Measurements on CsCl (Pm-3m) find a band gap of 8.3 eV. We ran HSE06@PBE on rock-salt CsCl (space group Fm-3m) and found that its calculated smallest direct gap is 6.351 eV.
When RbLuS2 (space group #166) is calculated with HSE06@PBE, the calculated smallest direct gap is 4.163 eV.